monoclinic La2NiGa in P21/m, No. 11, interstitial N atom | DFT (r2SCAN) | binding energy of one added N atom: 1.89 eV | volume that one added N atom takes up: 5.3 Å³ | change of the cell's net moment with one N atom added: 0.00 μB
monoclinic Sr2Pd6Ge in C2/m, No. 12, interstitial N atom | DFT (r2SCAN) | binding energy of one added N atom: -1.20 eV | volume that one added N atom takes up: 12.2 Å³ | change of the cell's net moment with one N atom added: 0.00 μB
monoclinic Pd3Te4 in C2/m, No. 12, interstitial N atom | DFT (r2SCAN) | binding energy of one added N atom: -2.87 eV | volume that one added N atom takes up: 9.3 Å³ | change of the cell's net moment with one N atom added: 0.00 μB
monoclinic Co8Ni3 in C2/m, No. 12, interstitial N atom | DFT (r2SCAN) | binding energy of one added N atom: -0.87 eV | volume that one added N atom takes up: 7.1 Å³ | change of the cell's net moment with one N atom added: -0.66 μB
high-temperature Ru2Ge3, interstitial N atom | DFT (r2SCAN) | binding energy of one added N atom: -3.05 eV
cubic FeNi7 in Fm-3m, No. 225, interstitial N atom | DFT (r2SCAN) | binding energy of one added N atom: -1.06 eV | volume that one added N atom takes up: 7.6 Å³ | change of the cell's net moment with one N atom added: -0.87 μB
orthorhombic Pt5In in Cmmm, No. 65, interstitial N atom | DFT (r2SCAN) | binding energy of one added N atom: -2.01 eV | volume that one added N atom takes up: 11.7 Å³ | change of the cell's net moment with one N atom added: 0.00 μB
orthorhombic Y4ZnSi3 in Pmm2, No. 25, interstitial N atom | DFT (r2SCAN) (remark: in a cell of 16 atoms) | binding energy of one added N atom: 1.59 eV | volume that one added N atom takes up: 7.7 Å³